DFT results

Crystal  Case  Method  Remark  Vertical IP [eV]  Adiabatic ionisation potential (AIP) [eV]
gaseous Hf(SiH3)(OMe)3  name: trimethoxo(silyl)hafnium  r2SCAN-D4//ωB97X-D3(BJ)  not checked against measurements  8.38  7.70